Task: estimate the r2SCAN result for Ti₂VGe₂ in P4/mbm.
Answer: elastic tensor component C11 256 GPa, elastic tensor component C12 95.3 GPa, elastic tensor component C13 84.5 GPa, elastic tensor component C33 214 GPa, elastic tensor component C44 119 GPa and elastic tensor component C66 99.8 GPa

Task: estimate the r2SCAN result for WNiB in Pnma.
Answer: elastic tensor component C11 518 GPa, elastic tensor component C12 270 GPa, elastic tensor component C13 205 GPa, elastic tensor component C22 507 GPa, elastic tensor component C23 239 GPa and elastic tensor component C33 568 GPa

Q: What does r2SCAN give for NbCo4In in F-43m?
A: The In 5p orbital occupancy per atom is 2.7 and the centre of gravity of the occupied In 5p states with respect to the Fermi energy is -3.85 eV.

Task: estimate the r2SCAN result for RbY(SeO₃)Cl₂ in P1̄.
Answer: ⟨V_Bader⟩(Rb) 29.2 Å³, ⟨V_Bader⟩(Y) 12.7 Å³, ⟨V_Bader⟩(Se) 18.4 Å³, ⟨V_Bader⟩(Cl) 37.2 Å³ and ⟨V_Bader⟩(O) 15.8 Å³

Task: estimate the r²SCAN+rVV10 result for Tl₂NpPuS₄ in P2/m.
Answer: electron effective mass m* 11.00 m_0

Q: What does r²SCAN+U give for CsCr(PO₄)₂ in P3̄?
A: The distance between the nearest phosphorus and oxygen atoms is 1.50 Å, the distance between the nearest chromium and oxygen atoms is 1.87 Å and the distance between the nearest cesium and oxygen atoms is 3.12 Å.

Q: What does r2SCAN give for Sr₃Ni₂Rh₇ in R3̄m?
A: The Curie-Weiss temperature θCW is -105 K.

Q: What does r²SCAN+rVV10 shifted to the HSE06 gap give for Li₂SrUTe₄ in P2/m?
A: The refractive index extrapolated to infinite wavelength is 2.60, the optical permittivity ε_opt is 6.78, the n at 589 nm is 2.99, the birefringence Δn at long wavelengths is 0.168, the birefringence at 589 nm is 0.287 and the E_onset (direct absorption, α = 1/μm) is 2.01 eV.

Q: What does HSE06 give for RbFeCrS₃ in P2₁/m?
A: The calculated lowest direct bandgap is 0.99 eV.

Q: What does r2SCAN give for MgHfAs₂ in R3̄m?
A: The average partial charge on magnesium by Bader partitioning is 1.67 e, the average partial charge on hafnium by Bader partitioning is 1.89 e and the average partial charge on arsenic by Bader partitioning is -1.78 e.

Task: estimate the r2SCAN result for Na₅EuNbP₄ in Cc.
Answer: formation energy per atom -0.78 eV atom⁻¹

Q: What does r2SCAN give for Ca5MgPd6 in Immm?
A: The CIELAB lightness L* is 83, the color coordinate a* is 8, the b* value is 12 and the CIELAB chroma C* is 14.

Q: What does r2SCAN give for CaNF in C2/m?
A: The ratio of bulk modulus to shear modulus is 2.31, the longitudinal sound velocity is 6.46 km/s, the S-wave velocity VS is 3.39 km/s, the average sound speed v_avg is 3.79 km/s, the Debye temperature (ΘD) is 473 K and the minimum phonon thermal conductivity is 1.3 W/(m·K).

Q: What does r2SCAN give for Y₂ScIr₄Ga₃ in P4̄m2?
A: The distance between the nearest iridium and gallium atoms is 2.46 Å, the distance between the nearest scandium and iridium atoms is 2.62 Å and the distance between the nearest yttrium and gallium atoms is 3.12 Å.

Task: estimate the r2SCAN result for Sr₂Au₉Zn₃ in C222.
Answer: worst-axis resistivity scaling figure of merit ρ0 × λ 19.3 ×10⁻¹⁶ Ω m²

Q: What does r²SCAN shifted to the HSE06 gap give for RaAg₆F₁₂ in R3̄m?
A: The E_onset (direct absorption, α = 10/μm) is 0.83 eV, the α_direct at λ = 589 nm is 37 per μm and the ideal solar cell efficiency for a 0.5 μm thick absorber with direct absorption only is 23.0 %.